β-Si3N4(0001) with 6.0 OH and 6.0 NH per nm², carrying the product of O-H* + Mo(NMe2)4 → O-Mo(NMe2)3* + HNMe2, reaction Mo(NMe2)3* + H2 → MoH(NMe2)2* + HNMe2, at a gas pressure of 10 Pa, in a 1.50 nm² simulation cell by transition-state theory on HSE06-D3(BJ)//r2SCAN+rVV10 (remark: not checked against measurements; the precursor's own reaction is doubtful; the slab has a lower form) => common logarithm of the rate coefficient for the reverse process (per second) at 250 °C 6.3, log10 of the probability of reaction per gas-surface collision at 250 °C -14.2
bare Ru(0001), reaction Ru(acac)2(CO)2 → Ru(acac)2(CO)* + CO* (Ru(acac)2(CO)2 = bis(acetylacetonato)dicarbonylruthenium) at a full inhibitor layer of acetic acid (bound by AcOH → C2H3O2* + ½ H2; 7.6 per nm²), less one molecule per cell,, 1.57 nm² cell, gas at 10 Pa by transition-state theory on rev-vdW-DF2//r2SCAN+rVV10 (remark: not checked against measurements; a higher saddle may lie on the way; from a constrained structure, not a true saddle; the inhibitors move aside, over an unknown barrier; the product can fall back, so it assumes a further step that takes 1 s; the top may be a constrained point on the way into the layer; with estimated vibrations) => log10 of the net turnover frequency in s⁻¹ at 150 °C, neglecting competing reactions -28.8, log10 of the net turnover frequency in s⁻¹ at 250 °C, neglecting competing reactions -26.4, log10 of the net turnover frequency in s⁻¹ at 350 °C, neglecting competing reactions -24.6
Cu (111), bare, reaction Ru(PhEt)(Et-chd) → C16H21Ru* + H* (by C-H scission; Ru(PhEt)(Et-chd) = (1-ethyl-1,4-cyclohexadiene)(ethylbenzene)ruthenium), 1.48 nm² surface unit cell by rev-vdW-DF2//r2SCAN+rVV10 (remark: not checked against measurements) => final-state energy with products adsorbed, relative to reactants at infinite separation -0.18 eV
model SiOCH: methylated a-SiO2, 2.8 Si-CH3 nm⁻², 1.4 OH nm⁻², reaction O-H* + Cu(hfac)2 → O-Cu(hfac)* + Hhfac (Cu(hfac)2 = bis(hexafluoroacetylacetonato)copper) at a full inhibitor layer of (dimethylamino)trimethylsilane (bound by SiMe3(NMe2) + H* → SiC3H9* + C2H7N; 0.7 per nm²), at a gas pressure of 10 Pa, in a 1.45 nm² simulation cell by transition-state theory on optB88-vdW//r2SCAN+rVV10 (remark: not checked against measurements; no saddle was found; one patch of a glass that a learned potential made; the products lie above the transition state; the slab may have a lower form; with estimated vibrations) => log10 of the probability of reaction per gas-surface collision at 250 °C -10.1
clean NiAl (110) facet, reaction Hf(NMe2)4 → Hf(NMe2)3* + NMe2* (Hf(NMe2)4 = tetrakis(dimethylamido)hafnium) at a full inhibitor layer of butanethiol (bound by BuSH → C4H9S* + ½ H2; 6.5 per nm²), 0.92 nm² surface unit cell by rev-vdW-DF2//r2SCAN+rVV10 (remark: not checked against measurements; a surface atom is drawn up, over an unknown barrier; an inhibitor lifts off the surface, over an unknown barrier; an unconfirmed saddle; includes a rearrangement of the surface) => ΔETS (vs. separated reactants) 1.44 eV, shift of the transition-state energy by the inhibitor, inhibited less uninhibited surface, each at its best site 2.85 eV
W (110), bare, MoF6 adsorbed on a full inhibitor layer of butylphosphonic acid (bound by BuPO3H2 → PC4H10O3* + ½ H2; 5.4 per nm²), 1.48 nm² surface unit cell by r2SCAN+rVV10 (remark: the adsorbed precursor is ionized, so this holds only at about one per cell) => smallest separation between an F atom of the molecule and an H atom of an inhibitor 2.29 angstrom, vertical distance of the precursor's Mo above the undisturbed layer's highest heavy atom 0.6 angstrom, total Bader charge of the adsorbed molecule -0.88 e
clean TiN (100) facet, reaction Mo(CO)6 → Mo(CO)5* + CO* at a full inhibitor layer of butanethiol (bound by BuSH → C4H9S* + ½ H2; 5.6 per nm²), at a gas pressure of 10 Pa, in a 1.78 nm² simulation cell by transition-state theory on r2SCAN+rVV10 (remark: not checked against measurements; from a constrained structure, not a true saddle; its electronic state is in doubt; the reference layer relaxed to a lower form; with estimated vibrations) => log10 of the prefactor of the reaction from the adsorbed state in s⁻¹ at 250 °C 10.6, base-10 logarithm of the unimolecular rate constant from the adsorbed state in s⁻¹ at 250 °C -37.6
a-WO3 surface (4.1 OH nm⁻²) representing the native oxide of tungsten, reaction O-H* + Hf(NMe2)4 → O-Hf(NMe2)3* + HNMe2 (Hf(NMe2)4 = tetrakis(dimethylamido)hafnium) at a full inhibitor layer of butylphosphonic acid (bound by BuPO3H2 + OH* → PC4H10O3* + H2O; 1.4 per nm²), 1.46 nm² surface unit cell by r2SCAN+rVV10 (remark: not checked against measurements; may be too low, as electrons probably enter the slab's coarsely sampled conduction band; one patch of a glass that a learned potential made) => final-state energy with products adsorbed, relative to reactants at infinite separation -2.33 eV, ΔEr for non-interacting reactants going to non-interacting products -1.74 eV
a-Si2N2O surface with 1.7 NH2 nm⁻², 3.4 OH nm⁻² and 3.4 NH nm⁻², reaction N-H* + Ru(PhEt)(Et-chd) → N-Ru(PhEt)(Et-chd·H)* (Ru(PhEt)(Et-chd) = (1-ethyl-1,4-cyclohexadiene)(ethylbenzene)ruthenium), 1.18 nm² surface unit cell by rev-vdW-DF2//r2SCAN+rVV10 (remark: not checked against measurements; its edge-sharing tetrahedra may be unusually reactive; one patch of a glass that a learned potential made; the slab has a lower form) => final-state energy with products adsorbed, relative to reactants at infinite separation 0.44 eV
(0001) surface of wurtzite CoO bearing 5.7 bridging OH groups per square nanometre, representing cobalt native oxide, reaction O-H* + MoO2Cl2 → O-MoO2Cl* + HCl at a full inhibitor layer of butanethiol (bound by BuSH + OH* → C4H9S* + H2O; 5.7 per nm²), less one molecule per cell,, 1.40 nm² surface unit cell by r2SCAN+rVV10 (remark: not checked against measurements) => ΔEr for non-interacting reactants going to non-interacting products -0.33 eV
OH-terminated amorphous HfO2 (6.7 OH nm⁻²), reaction HfCl4 → HfCl3* + Cl* at a full inhibitor layer of 1-hexyne (bound by BuCCH + OH* → C6H9* + H2O; 5.0 per nm²), less one molecule per cell,, 1.19 nm² surface unit cell by rev-vdW-DF2//r2SCAN+rVV10 (remark: not checked against measurements; one patch of a glass that a learned potential made; the top may be a constrained point on the way into the layer) => ΔETS (vs. separated reactants) -0.04 eV, shift of the transition-state energy by the inhibitor, inhibited less uninhibited surface, each at its best site 1.72 eV
Ge(100)-(2×1) with H-Ge-Ge-H surface dimers (one H per dimer atom), (tert-butyl)phosphine adsorbed, at a gas pressure of 10 Pa, in a 1.28 nm² simulation cell by transition-state theory on r2SCAN+rVV10 (remark: not checked against measurements) => lg θeq for molecular adsorption at 250 °C, with no reactions considered -9.5